Simulation summary

Compound, Space group, Case, measured, Theory, Remark, Result
Sn3PtSe8, P-3m1, "neutral Sn(i) defect, 36-atom cell, from the pure elements", -, r2SCAN+rVV10, -, E_f 0.56 eV
Ag2Cu3Cl4Br, R3m, -, -, PET-OMat-S (machine-learned potential), -, formation enthalpy -0.50 eV/atom
Bi3SbTe6, Cm, -, -, HSE06@PBE, -, calculated band gap 0.43 eV
Zr3NbN4, Pm-3m, -, -, PBE, -, density of electronic states g(E) within roughly 0.4 eV on either side of the Fermi level 0.410 states/eV per atom; mixing energy relative to ZrN and NbN in the Fm-3m structure 6.155 meV per atom
GaAlN2, P3m1, -, -, MACE-MPA-0+D3(BJ) (machine-learned potential), -, formation enthalpy -1.09 eV/atom
Cd2Zn3S3Se2, R3m, "(11-20) surface, 3.9 Å film", -, LDA, -, EA 3.76 eV
β-gallium oxide, -, "(100) surface, 11.9 Å film", -, PBE+D3(BJ), -, E_vac − E_VBM 7.16 eV
SiGeO4, C2221, -, -, r2SCAN, doubtful: it includes the strain energy of another functional's geometry, mixing energy relative to SiO2 and GeO2 in the P41212 structure 13.24 meV per atom
ZrO2, P42/nmc, "(100) surface, 7.2 Å film", ZrO2 (phase not stated): electron affinity = 2.07 eV, HSE06@PBE, -, EA 1.68 eV
BaAg2O2, I41/amd, "neutral Ag interstitial, 30-atom cell, from the pure elements", -, r2SCAN, -, E_f 2.38 eV
KAgIn2Se4, I-4, -, -, PBE, -, calculated band gap 0.55 eV
NbWS3Te, P3m1, "neutral S vacancy (site 3 of 3), 24-atom cell", -, PBE+D3(BJ), doubtful, density of electronic states g(E) within roughly 0.4 eV on either side of the Fermi level 0.586 states/eV per atom
LuBa2Cu3O6, P4/mmm, "neutral V(O) defect (5-fold site), 48-atom cell, from the pure elements", -, PBEsol, -, E_f 4.16 eV
B1 zirconium nitride, -, "(001) surface, 9.2 Å film", -, PBE, -, average nearest-neighbor distance 2.217 angstrom; slab thickness between the outermost nuclei 6.962 angstrom; smallest interatomic separation 2.133 angstrom
ZrSiO4, -, "(001) film, about 13 Å thick", -, PBE, -, E_vac − E_VBM 7.55 eV
FeGaF5, C2/m, -, -, PBE, -, D_calc 3.937 g/cm^3; average nearest-neighbor distance 1.912 angstrom; mean bond length at the Ga site for 6-fold coordination 1.911 angstrom